{"formula": "zero-bias MIM junction of FE ZrO2(111) (Pca2_1) with Ru(0001) on both sides", "case": "6 cation planes thick, hcp Ru strained to fit the film, abrupt single-domain model, polarization counted from cubic fluorite, with 1/2 O added for each outermost cation at its top interface, polarized toward the top interface, planes counted from the interface that the polarization points away from", "xc": "r²SCAN+rVV10", "remark": "not checked against measurements", "mean cation Bader charge in cation plane 1 [e]": 2.58, "mean cation Bader charge in cation plane 2 [e]": 2.68, "mean cation Bader charge in cation plane 3 [e]": 2.68, "mean cation Bader charge in cation plane 4 [e]": 2.68, "mean cation Bader charge in cation plane 5 [e]": 2.68, "mean cation Bader charge in cation plane 6 [e]": 2.62}